{"compound": "hydroxyl-covered monoclinic HfO2(001) with a bridging OH density of 7.6 × 10¹⁴ cm⁻²", "system": "Al atom (in CH3AlCl; bonded to C and Cl, and to 3 O of the surface) of the adsorbed product of the step O-H* + AlMe2Cl → O-AlMeCl* + CH4, at a coverage of 0.95/nm²", "method": "r2SCAN on r2SCAN+rVV10 geometries", "remark": "the product may have lower forms", "ground-state Bader charge of Al [e]": 2.42, "q_Bader(Al) with the core hole (hole charge included) [e]": 2.67, "gain in QTAIM electron population of the adsorbate due to the core hole (exaggerates the charge transfer)": 0.33}
{"compound": "rhombohedral perovskite LaAlO3", "system": "O vacancy neighboring a N dopant on an O site, q = +1", "method": "r²SCAN", "net Bader charge of one aluminum atom located 1.5 Å from the centre of the defect [e]": 2.46, "net Bader charge of one oxygen atom located 2.3 Å from the centre of the defect [e]": -1.57, "La Bader charge (mean of 2 atoms, 2.3 Å from defect centre) [e]": 2.10, "net Bader charge of one oxygen atom located 2.4 Å from the centre of the defect [e]": -1.56, "O Bader charge (mean of 2 atoms, 2.9 Å from defect centre) [e]": -1.56, "net Bader charge of one aluminum atom located 3.0 Å from the centre of the defect [e]": 2.51}
{"compound": "β-Si3N4(0001):F,NH (6.0 and 6.0 nm⁻²)", "system": "Al atom (in C4H10Al; bonded to 2 C, and to 2 F of the surface) of reacted AlEt3 (split into C4H10AlF (with F from the slab, on F) and C2H5 (on Si)), at a coverage of 0.67/nm²", "method": "r2SCAN on r2SCAN+rVV10 geometries", "remark": "other products may be lower", "ground-state Bader charge of Al [e]": 2.35, "q_Bader(Al) with the core hole (hole charge included) [e]": 2.51, "gain in QTAIM electron population of the adsorbate due to the core hole (exaggerates the charge transfer)": 0.19}
{"compound": "a-Al2O3 between two TiN(001) contacts", "system": "Al atom (bonded to 3 O at 1.84 to 1.87 Å; 1.6 Å from the defect's centre; 3.6 Å into the amorphous Al2O3 from the electrode's outer plane) at an O vacancy (2.2 Å into the amorphous Al2O3 from the electrode's outer plane) in a stack", "method": "r²SCAN", "remark": "one small model of the interface; the stack has a lower, rebuilt form", "ground-state Bader charge of Al [e]": 1.49, "number of extra electrons on the core-ionised atom in bands within approximately 1 eV of the Fermi level": 0.05}
{"compound": "clean (10-10) surface of AlN", "system": "surface Al atom (bonded to 3 N, and to B of the adsorbate; level with the adsorbate-free surface's top heavy atom) beside reacted B2H6 (rearranged), at a coverage of 1.08/nm²", "method": "r2SCAN on r2SCAN+rVV10 geometries", "remark": "other products may be lower", "ground-state Bader charge of Al [e]": 2.40, "q_Bader(Al) with the core hole (hole charge included) [e]": 2.60}
{"compound": "non-crystalline InGaZnO4 carrying 6.9 OH per nm² of surface", "system": "Al atom (in C3H7AlO; bonded to O, and to 3 O of the surface) of the adsorbed product of the step O-H* + O-AlMe(OiPr)* → (O)2Al(OiPr)* + CH4 (earlier: AlMe2(OiPr) monomer binds at O-H and loses Me as CH4), at a coverage of 0.86/nm²", "method": "r2SCAN on r2SCAN+rVV10 geometries", "remark": "one small patch, and a learned potential made the glass; the surface is metastable, as it has a lower form; the product may have lower forms", "ground-state Bader charge of Al [e]": 2.47, "q_Bader(Al) with the core hole (hole charge included) [e]": 2.90, "gain in QTAIM electron population of the adsorbate due to the core hole (exaggerates the charge transfer)": 0.45}
{"compound": "bare α-Al2O3(0001)", "system": "surface Al atom (bonded to 3 O, and to C of the adsorbate; 0.3 Å above the adsorbate-free surface's top heavy atom) beside the adsorbed product of the step CCTBA → CO* + C11H10Co2O5* (CCTBA dissociates at its Co-C bond), coverage 0.73 per nm²", "method": "r2SCAN on r2SCAN+rVV10 geometries", "remark": "the product may have lower forms", "ground-state Bader charge of Al [e]": 2.46, "q_Bader(Al) with the core hole (hole charge included) [e]": 2.93}
{"compound": "C", "space_group": "#227", "system": "aluminum replacing carbon at the intrinsic stacking fault on the (111) plane, charge state 0, with its electron or hole retained, as under heavy doping", "method": "r2SCAN (VASP)", "Q_Bader(Al), site nearest the fault plane [e]": 2.3, "distance from Al on the site closest to the fault plane to its nearest C neighbor [angstrom]": 1.783, "Al off-site displacement (site nearest the fault plane) [angstrom]": 0.00, "QTAIM charge of Al at a site remote from the fault [e]": 2.3, "shortest Al–C bond length far from the fault [angstrom]": 1.770, "off-center displacement of Al far from the fault [angstrom]": 0.01}
{"compound": "beta-Ga2O3", "space_group": "#12", "system": "Ge dopant on a Ga site neighboring an Al dopant on a Ga site, charge +1, on the Ga site with 6 O at 1.94 to 2.07 Å and the Ga site with 4 O at 1.84 to 1.87 Å, atom: Al with 6 O at 1.87 to 1.98 Å, part of the defect", "method": "r²SCAN", "ground-state Bader charge of Al [e]": 2.53}
{"compound": "ZrSi2", "space_group": "Cmcm", "system": "Al migration by the interstitial mechanism, axes c < a < b", "method": "r²SCAN", "net atomic charge of Al from Bader analysis, lowest-energy state [e]": 2.00, "local magnetic moment on Al in the most stable configuration [Bohr magnetons]": 0, "ground-state relaxation volume [Å3]": 18.7, "minimum Al-Si distance in the ground state [angstrom]": 2.35, "minimum Al-Zr distance in the ground state [angstrom]": 2.89}
{"compound": "bare Al(111)", "system": "surface Al atom (bonded to 6 Al, and to F of the adsorbate; 0.4 Å above the adsorbate-free surface's top heavy atom; one of 2 alike) beside reacted XeF2 (split into Xe (with no bond to the surface) and 2 × F (on Al)), coverage 0.91 per nm²", "method": "r2SCAN on r2SCAN+rVV10 geometries", "remark": "other products may be lower", "ground-state Bader charge of Al [e]": 1.03, "q_Bader(Al) with the core hole (hole charge included) [e]": -0.14}
{"compound": "cubic Y2O3", "system": "Si dopant on an Y site neighboring an Al dopant on an Y site, charge -1, on the Y site with 6 O at 2.28 Å and the Y site with 6 O at 2.25 to 2.33 Å, atom: Al with 4 O at 1.79 to 1.88 Å, part of the defect", "method": "r²SCAN", "ground-state Bader charge of Al [e]": 2.47}